Calculated properties

DFT-r2SCAN run on La47Ni15ZnC [Cm] finished: mass density = 6.46 g/cc, energy above the convex hull of competing phases = 20 meV/atom, cohesive energy (E_coh) = 4.28 eV/atom, Fermi-level density of states = 0.99 per eV per atom
DFT-r2SCAN run on NaCo4GeO10 [C2/m, no. 12] finished: mass density = 4.23 g/cc, energy above the convex hull of competing phases = 54 meV/atom, cohesive energy (E_coh) = 4.61 eV/atom
r²SCAN+rVV10 run on TlBaMg2VO4(PO4)2 [P-3] finished: mass density = 4.77 g/cc, energy above the convex hull of competing phases = 96 meV/atom, cohesive energy (E_coh) = 5.41 eV/atom
r²SCAN+rVV10 run on SrNb6O16 [Amm2] finished: mass density = 5.08 g/cc, energy above the convex hull of competing phases = 22 meV/atom, cohesive energy (E_coh) = 6.84 eV/atom